Calculated properties

formula & space group & theory & remark & energy of mixing from Fe2SnGe and Fe2SnSi in the P-6m2 structure [meV/atom] \\
\hline
Fe6Sn3SiGe2 & P3m1, no. 156 & LAK & doubtful: it includes the strain energy of another functional's geometry & -4.808 \\